Mg2YAu [Cmcm]
functional: LDA
computed electronic band gap: 0.00 eV

Ir3Co4 [I4/mmm]
functional: r²SCAN+rVV10
magnetization M: 1.30 Bohr magnetons per atom

D024 TiPt3 [P63/mmc], Fe substituting for Ti (site 2 of 2), 1 in 8
functional: PBEsol
N(E) within ~0.4 eV of EF: 0.586 states/eV per atom
spin polarization near the Fermi level: -17.56 %
net spin magnetization integrated over the cell: 4.787 μB
largest local magnetic moment (spin contribution): 3.392 μB

TaMoCo5Al [Amm2], neutral H interstitial, 32-atom cell, from the pure elements
functional: r2SCAN
remark: doubtful
defect formation enthalpy ΔHf: -0.81 eV

CsCdInP2 [C2/m], sulfur substituting for phosphorus (S_{P}) (3-fold site), 1 out of 12
functional: PBEsol
computed maximum gap around the Fermi energy: 0.495 eV
computed energy separation between the highest filled and lowest empty states: 0.000 eV

Ba8Bi5Se [I-4], neutral barium self-interstitial (Ba_{i}), 28-atom supercell
functional: HSE06
N(E) within ~0.4 eV of EF: 0.007 states/eV per atom

L12 TaRh3, sodium substituting for tantalum (Na_{Ta}), 1 out of 8
functional: HSE12
N(E) within ~0.4 eV of EF: 0.344 states/eV per atom

CrIr3 [Pm-3m]
functional: PBEsol
lattice parameter a: 3.776 Å
experimental value: a = 3.801 Å (α', ordered Cu3Au type)